Computed values

Sr2ZnO2I2 in I4/mmm, No. 139 by r2SCAN+D4 → me* 0.37 mₑ
La2PdO2 in I4/mmm by vdW-DF2 → me* 0.65 mₑ
Ba2Bi2O2Te3 in C2/m by DFT (PBEsol) (remark: doubtful) → me* 0.23 mₑ
CuBiSF2 in Cmcm by HSEsol → me* 0.50 mₑ
YGe2TaO8 in I-4m2, No. 119 by DFT-LDA → me* 1.51 mₑ
GaAlS2Se in Cm, No. 8 by DFT (PBEsol) → me* 0.22 mₑ
Cs2ZnSnTe4 in I-42m, No. 121 by DFT-LDA → me* 0.33 mₑ
CuAg3Zn2Sn2S8 in P1 by r2SCAN meta-GGA (remark: doubtful: the gap is so narrow that the bands may be inverted) → me* 0.12 mₑ